Computed values

rhombohedral LaAlO$_{3}$ (R$\bar{3}$c), diffusion of the F$_{\mathrm{O}}$-V$_{\mathrm{O}}$ complex, path: the lowest for long-range travel, charge +1 by GGA-PBEsol (remark: rough, as the host's stress is far from linear; a rival form or path lies close; the pair may not be bound; an unconfirmed saddle; not checked against measurements) => migration volume (positive if pressure raises the barrier) 6.4 Å^3, slope of migration energy vs. tensile biaxial strain in the (001) plane -31 meV/%, (∂E$_{m}$/∂ε)_min over orientations, uniaxial stress along [100], tension positive -71 meV/%, maximum strain derivative of the migration barrier over orientations, uniaxial stress along [100] (tensile strain positive) 60 meV/%
amorphous In-Ga oxide (In:Ga = 1:5), Ga atom (bonded to 5 O; 3.82 Å from the defect) at an O vacancy holding one H (charge -1; as H on metal; the missing O was bonded to 1 In and 2 Ga; nearest metals Ga at 1.8 Å, In at 2.1 Å, Ga at 2.1 Å, Ga at 3.4 Å and Ga at 3.6 Å) by r²SCAN (remark: such values missed their lab check; a learned potential made the glass; metals trap two of the electrons, and in HSE06 such forms are almost never as stable as charge +1) => ⁷¹Ga C_Q -12.3 MHz, quadrupolar asymmetry parameter η$_{Q}$ 0.22
HfZrO$_{4}$ (Pc), complex of the Zr vacancy and W at the Hf position (V$_{\mathrm{Zr}}$–W$_{\mathrm{Hf}}$), polar orthorhombic phase, Hf and Zr in alternate (001) planes, charge -3, spin 1/2, about C1 symmetry, nucleus: Hf with 7 O at 1.98 to 2.36 Å, 3.74 Å from the atom with the most spin by PBEsol on HSE06 geometries (remark: hardly checked against measurements for such a metal; the isotropic part lacks core polarization) => ¹⁷⁷Hf isotropic hyperfine parameter a$_{iso}$ 3.46 MHz, ¹⁷⁷Hf anisotropic hyperfine parameter b (A∥ = a + 2b) 0.56 MHz
Si-I, complex of S on a lattice site and Au on a lattice site (S$_{\mathrm{Si}}$–Au$_{\mathrm{Si}}$), charge +1, spin 1, about C3v symmetry, nucleus: S with 3 Si at 2.32 Å and 1 Au at 2.71 Å, part of the defect, 2.71 Å from the atom with the most spin by r2SCAN on HSE06 geometries (remark: the ground state is unsure; the isotropic part lacks core polarization) => isotropic ³³S hyperfine constant -0.74 MHz, ³³S anisotropic hf interaction constant b (A$_{parallel}$ = a$_{iso}$ + 2b) -0.42 MHz
AlH(CH$_{3}$)$_{2}$* → Al(CH$_{3}$)$_{2}$* + H* on Cl-precovered, Al-terminated RuAl(100) (5.6 Cl/nm²), supercell area of 1.07 nm² by optB88-vdW//rev-vdW-DF2 (remark: the same calculation in rev-vdW-DF2 missed its lab check on clean surfaces' barriers; the barrier may be too high, as the path starts above the reactants' lowest state; the search may have missed a lower arrangement of the layer) => activation energy from the adsorbed reactant 0.85 eV, E$_{a}$,rev (from separately adsorbed products) 0.86 eV, energy of the activated complex relative to the reactant in the gas phase -1.43 eV, transition-state energy relative to that on the clean surface, both referenced to the gas phase -0.50 eV
O vacancy in the vicinity of the a-SiO$_{2}$/a-La$_{2}$O$_{3}$ interface, 1.2 Å into the amorphous SiO2 from interface 1, total charge 0, reaction: Si-Si + a free H atom → Si• + H-Si, or a bridge of H by RPBE + transition-state theory with a kT/h prefactor (remark: one path at one site in one model; may include a change elsewhere in the stack; not checked against measurements) => common logarithm of the zero-point-corrected back-reaction rate in s⁻¹ at 125 °C 1.5, common logarithm of the zero-point-corrected back-reaction rate in s⁻¹ at 400 °C 6.4
hydroxylated monoclinic HfO$_{2}$($\bar{1}$11) with terminal and bridging OH densities of 2.3 and 2.3 nm⁻² respectively, band of the Hf-O stretch of OH bonded to two Hf (one mode per cell) at the reacting site before the step O-MoF5* + H2O → O-MoF4(OH)* + HF (earlier: MoF6 binds at O-H and loses F as HF), 1.3 nm² surface cell by rev-vdW-DF2 (remark: such values missed their lab check in r2SCAN+rVV10; other bonds also changed, which the equation doesn't show; less sure, as it couples to atoms that were held) => harm. freq. 518 cm⁻¹
gaseous C3F6, name: hexafluoropropene by binary-encounter-Bethe (BEB) theory on G0W0 levels//ωB97X-D3(BJ) (remark: this method missed its lab check) => maximum total ionisation cross section by electron impact 11.4 Å²
cubic Sc$_{2}$O$_{3}$, complex of N at the O position and Mg at the Sc position (N$_{\mathrm{O}}$–Mg$_{\mathrm{Sc}}$), lowest-energy structure taken separately for each charge by r²SCAN (remark: not checked against measurements) => relaxation volume ΔV$_{rel}$ of the +1 charge state, Fermi energy at the valence band edge 1.4 Å^3, relaxation volume in charge state +1 with the Fermi level at the conduction band minimum 2.7 Å^3
H atom transfer from adsorbed CH$_{3}$CCHCCH to the Al-terminated NiAl(100) surface, leaving CH$_{2}$CCHCCH* by harmonic transition-state theory on optB88-vdW//rev-vdW-DF2 (remark: the same calculation in rev-vdW-DF2 missed its lab check on barriers) => log10 of the rate constant of the forward reaction in s⁻¹ at 200 °C 4.7, log10 of the rate constant of the forward reaction in s⁻¹ at 300 °C 6.1, log10 of the rate constant of the forward reaction in s⁻¹ at 400 °C 7.1, lg(k$_{rev}$/s⁻¹) at 300 °C, site-normalised, unit coverages 4.9
Br-substituted β-Si$_{3}$N$_{4}$(10$\bar{1}$0) (1.5 N nm⁻² removed from the bare surface, 3 Br added per N removed), 1.32 nm² supercell by r2SCAN+rVV10 (remark: a rebuilt layer, which a real surface needn't reach) => average Bader charge on added Br atoms coordinated to 1 Si -0.71 e, average Br–Si distance for added Br with 1 bonded Si neighbours 2.190 Å
saddle point for gas-phase formation of BBr$_{2}$SiBrF$_{2}$ from BBr$_{3}$ and SiF$_{2}$ by insertion, on the S = 0 spin surface by ωB97X-D3(BJ) => bond-breaking B···Br distance 1.94 Å, Mayer bond index of the breaking B···Br bond 1.22, interatomic distance R(B-Si) of the incipient bond 2.68 Å, Mayer's bond order for the nascent boron-silicon bond 0.31, interatomic distance R(Si-Br) of the incipient bond 3.02 Å, Mayer's bond order for the nascent silicon-bromine bond 0.18
H$_{3}$PO$_{4}$ attack on the Sb-O bond of Sb(OH)$_{2}$-OSb(OH)$_{2}$ in water, Sb(OH)$_{2}$-OSb(OH)$_{2}$ being a cluster model of the native oxide of an III-V compound of Sb, microsolvated by 3 extra waters, 1 mol/L etchant, associative route, not the most favorable path found by PBE0-D3(BJ)/SMD//B3LYP-D4 (remark: this method missed its lab check; rough, as a constrained structure stands in for a saddle) => Gibbs free energy barrier at 25 °C (largest rise from the reactants or any preceding minimum) 27.8 kJ/mol
Si vacancy defect near the (111) Si/SiO$_{2}$ interface, 4.7 Å into the Si from interface 2, at a site bonded to 4 Si by HSE06 (remark: one site in one model; its rebonding leaves an atom further out short of a bond) => total spin moment in charge state +2 0.00 μ_B, d$_{min}$(Si–Si) across the vacancy, q = +2 3.78 Å
polar orthorhombic (Pca21) ZrO$_{2}$ with Sc on 12.5% of the cation sites and compensating vacancies on 3.12% of the O sites, (111) film, 0% biaxial strain, one Zr$_{28}$Sc$_{4}$O$_{62}$ SQS by GGA-PBEsol (remark: not checked against measurements) => tr(ε^S)/3 (static, relative) 32.6, out-of-plane static relative permittivity of the film, strain-clamped 31.8, one third of the trace of the optical dielectric tensor 5.39, ε$_{a}$ at fixed strain (static, long axis) 22.7, static dielectric tensor component ε$_{22}$ at constant strain 29.0, ε$_{33}$^S (static, polar axis c) 46.1
interstitial H in amorphous In-Ge oxide (In:Ge = 5:1), 155-atom sample no. 2 by DD-PBE0 + transition-state theory with r2SCAN prefactors (remark: a learned potential made the glass; the activation energy is too high, to judge by measurements on In-Ga-Zn oxides; corrected for the glass's own relaxation) => log₁₀ D$_{q}$ (cm² s⁻¹), q = +1, at 100 °C -19.7, log₁₀ D$_{q}$ (cm² s⁻¹), q = +1, at 200 °C -16.0, log₁₀ D$_{q}$ (cm² s⁻¹), q = +1, at 300 °C -13.6, log₁₀ D$_{q}$ (cm² s⁻¹), q = +1, at 400 °C -11.9
ZnS in the cubic F-43m structure with 6.25% of the S atoms replaced by Br (1.6×10²¹ cm⁻³), neutral dopants arranged periodically, fixed undoped r2SCAN cell, without spin-orbit interaction by TASK on r2SCAN geometries (remark: the same calculation in HSE06 missed its lab check) => theoretical change in E$_{g}$ on adding as many electrons to the undoped host in jellium -0.097 eV
the reaction CH3CH(CH3)OH* → CH3CH(CH2)OH* + H* on Ru(0001) precovered with 2.9 PF3 per nm², 1.02 nm² cell by rev-vdW-DF2 => C-H separation at the saddle point for the dissociating bond 1.54 Å, absolute value of the transition-state imaginary frequency, frozen slab 947 cm⁻¹, net adsorbate charge at the transition state from Bader analysis -0.02 e, ZPE correction to the forward barrier -0.14 eV
loss of H⁺ and H$_{2}$O from [Hf(C$_{6}$H$_{4}$O$_{2}$)(H$_{2}$O)$_{6}$]²⁺ to give [Hf(C$_{6}$H$_{4}$O$_{2}$)(OH)(H$_{2}$O)$_{4}$]⁺ in aqueous solution, ligand, in any protonation state: catecholate by PBE0-D3(BJ)/SMD//B3LYP-D4 with 12 explicit outer waters (remark: the same calculation in ωB97M-V/SMD missed its lab check; the method's mean absolute error on like measurements is 2.2 log units) => acid dissociation constant (pKa) at 25 °C -0.2
N$_{2}$H$_{4}$ adsorbed on the clean Ti(0001) surface, molecularly adsorbed at 0.84 per nm² by vdW-DF2 (remark: the same calculation in r2SCAN+rVV10 missed its lab check; at best metastable, as a reacted form is lower in r2SCAN+rVV10) => adsorption energy (negative if bound) -1.33 eV
the third intermediate in the aqueous cleavage of the Si-Si bond of SiF3-Si(SiH3)(GeH3)2 (a cluster model of SiGe) by F⁻, 3 further explicit waters, etchant at 1 mol/L, associative path; at this point: with the bond broken and a new group on the center by ωB97M-V/SMD//B3LYP-D4 => IAO-derived charge of the silicon center 2.06 e, IAO atomic charge on the departing Si atom -0.40 e, Si-O Wiberg bond order (new bond) 0.67
Zn at the coincidence-site interface formed by Cu(111) and 3C-SiC($\bar{1}$$\bar{1}$$\bar{1}$) with C termination, one impurity atom per 0.72 nm², near-coincidence match of 13:9 surface cells, in-plane rotation 13.9°, misfit accommodated by straining SiC -1.4% and -1.4% by GGA-PBEsol (remark: the same calculation in r2SCAN missed its lab check; an idealized interface, with no sites tried inside the SiC; includes a transfer of charge that parted faces wouldn't have) => Rice-Wang change in work of separation per solute atom, solute on the SiC fracture surface (negative if embrittling) -0.93 eV
bilayer of a-SiO$_{2}$ on top of a-InGaZnO$_{4}$, Zn atom (bonded to 4 O at 1.92 to 2.08 Å; 4.5 Å from the defect's centre; 1.4 Å into the amorphous SiO2 from the interface) at an O vacancy with added N (charge +5; 2.1 Å into the amorphous InGaZnO4 from the interface) in a stack by r2SCAN ΔSCF on HSE06 geometries (remark: atoms' shifts narrowly missed their lab check; one small model of the interface; includes a wider rearrangement of the stack; an unsure alignment; atoms move off their sites; the passivant doesn't stay bonded at the defect) => ΔBE (Zn 2p, same atom, with defect minus without) 1.83 eV
α-quartz SiO2(0001) with 9.7 geminal silanols per nm², band of the Si-O stretch of OH bonded to Si (3 modes per cell) at the reacting site before the step O-H* + SiMe3(NMe2) → O-SiMe3* + HNMe2, 1.4 nm² cell by rev-vdW-DF2 (remark: such values missed their lab check in r2SCAN+rVV10; less sure, as it couples to atoms that were held) => ω$_{harm}$ (intensity-weighted mean) 896 cm⁻¹